Within MACE-MPA-0+D3(BJ) (machine-learned potential), ScSbSe2Te (R3m, rhombohedral) is found to have a ΔHf of -0.83 eV atom⁻¹.